compound	space group	system	functional	computed E_g (direct) [eV]
titanium orthosilicate	C2	+1% biaxial strain parallel to (001)	HSE06+D3(BJ)-ATM	5.607